Simulation summary

- SrO2 in P1, (011) surface: r²SCAN (remark: perhaps lowered by a distortion) surface formation energy 0.58 J m-2
- Sc2Mn3Fe in Cmcm, (010) facet: r²SCAN surface formation energy 1.65 J m-2
- ScBrCl in P6_3mc, (10-15) facet: r²SCAN+rVV10 (remark: may be polar) surface formation energy 0.48 J m-2
- NdCrO3 in Pnma, (100) surface: r²SCAN+U surface formation energy 1.69 J m-2